Simulation summary

MgTe [F-43m] (temperature: 300) was studied in Boltzmann equation in PET-MAD, on a structure that the potential relaxed and DFT didn't, where its mean lattice thermal conductivity at 300 K by the Boltzmann equation in a learned potential equals 17.16 W/(m K), its lattice thermal conductivity in its best direction at 300 K by the Boltzmann equation in a learned potential equals 17.16 W/(m K), its lattice thermal conductivity in its worst direction at 300 K by the Boltzmann equation in a learned potential equals 17.16 W/(m K), its ratio of the best direction's lattice thermal conductivity to the worst's at 300 K by the Boltzmann equation in a learned potential equals 1.00, its mean lattice thermal conductivity with one isotope of each element at 300 K by the Boltzmann equation in a learned potential equals 18.00 W/(m K) and its mean width of the phonons, as a share of their frequency, at 300 K by the Boltzmann equation in a learned potential equals 0.87 %.

Hf₂ZrInB₄ [P3m1] was studied in r2SCAN meta-GGA, where its calculated band gap equals 0.0 eV.

SiO(SO₃) [P2₁/c] was studied in HSE06 hybrid DFT, where its calculated band gap equals 6.8 eV.

Within Boltzmann equation in r²SCAN, GaBP₂ [P4̄m2] (temperature: 300, grain: 20) is found to have a mean lattice thermal conductivity at 300 K by the Boltzmann equation in r2SCAN of 81.19 W/(m K), a lattice thermal conductivity in its worst direction at 300 K by the Boltzmann equation in r2SCAN of 61.23 W/(m K), a ratio of the best direction's lattice thermal conductivity to the worst's at 300 K by the Boltzmann equation in r2SCAN of 1.49, a mean width of the phonons, as a share of their frequency, at 300 K by the Boltzmann equation in r2SCAN of 0.32 %, a share of the lattice thermal conductivity that is tunnelling between modes at 300 K by the Boltzmann equation in r2SCAN of 0.08 % and a mean lattice thermal conductivity in r2SCAN at 300 K in grains of 20 nm of 11.5 W/(m K).

LiMg₁₁HgAu₅Al₆O₂₄ [P1̄] was studied in r²SCAN with independent particles and HSE06's gap, where its spread of the onset of absorption between polarisations equals 2.32 eV, its electronic permittivity by independent particles equals 5.00, its limiting solar efficiency of a film 500 nm thick equals 13.5 % and its absorption coefficient at 589 nm equals 0.00 per μm.

Sc₅GaS₄ [I4/m] was studied in phonons alone in r²SCAN, at 300 K, where its mean free path of electrons at 300 K in r2SCAN, with any correction for spin-orbit coupling equals 7.5 nm and its phonon-limited resistivity at 300 K in r2SCAN, with any correction for spin-orbit coupling equals 26.36 μΩ cm.

Y2W2O9 [P21/c] (temperature: 300) was studied in Boltzmann equation in PET-MAD, on a structure that the potential relaxed and DFT didn't, where its share of the lattice thermal conductivity that is tunnelling between modes at 300 K by the Boltzmann equation in a learned potential equals 19.00 %, its share of the heat-carrying phonons' scattering that is by four-phonon collisions at 300 K by the Boltzmann equation in a learned potential equals 2.0 %, its free path beyond which half of the heat is carried at 300 K by the Boltzmann equation in a learned potential equals 24.8 nm, its lattice thermal conductivity along a at 300 K by the Boltzmann equation in a learned potential equals 4.42 W/(m K), its lattice thermal conductivity along b at 300 K by the Boltzmann equation in a learned potential equals 2.08 W/(m K) and its lattice thermal conductivity along c at 300 K by the Boltzmann equation in a learned potential equals 3.20 W/(m K).

LiVMoO₆ [R3] was studied in r²SCAN+rVV10, where its bulk modulus equals 85 GPa.

Co₂GaAs [Pmm2] was studied in r2SCAN meta-GGA, where its volume equals 14 Å³/atom.

Ga₂PSe [P3m1] was studied in r²SCAN+rVV10, where its bulk modulus equals 47 GPa.

Within r²SCAN+DMFT at 600 K with no U on the anions and a fixed double counting, paramagnetic, from the conductivity under 0.5 eV, Mn₂NSe [I4̄2d] (double counting: fixed, bands: r2scan, kelvin: 600, wavelength: 5000) is found to have a plasma energy of the conductivity under 0.5 eV by DMFT of 2.60 eV.

Within GGA-PBEsol, Fe₃Co₉Si₄ [Pm3̄m] is found to have a phonon-limited resistivity at 300 K along the best direction of 9.41 μΩ cm, a mean spin polarisation of a current that phonons alone scatter of 97 %, a size of the mean spin polarisation of a current that phonons alone scatter of 97 % and a largest spin polarisation along any direction of a current that phonons alone scatter of 97 %.

Within r2SCAN meta-GGA, a (011̄5) slab of PbBiTe₄ [R3̄m] is found to have a surface energy of 0.3 J/m2.

OsSiTe [P2₁/c] was studied in r²SCAN+rVV10, where its bulk modulus equals 157 GPa.

CuScOSe [P4/nmm] (temperature: 600, bands: hse06, doping: 21) was studied in Boltzmann transport with scattering in proportion to the density of states (r²SCAN's bands fitted to HSE06's, with spin-orbit coupling), where its Seebeck coefficient with 10²¹ electrons per cm³ at 600 K, with scattering in proportion to the density of states equals -138 μV/K and its Seebeck coefficient with 10²¹ holes per cm³ at 600 K, with scattering in proportion to the density of states equals 98 μV/K.

A (0001) slab of scacchite (manganese(II) chloride) [R3̄m] was studied in r²SCAN+U+rVV10, where its surface energy equals 0.1 J/m2.